Compound & Space group & Method & Electron self-trapping energy [eV] & Depth of the self-trapped electron's level [eV] \\
\hline
H₂HfO₆P₂ & P-3m1 & r²SCAN+rVV10 & 0.13 & 1.10 \\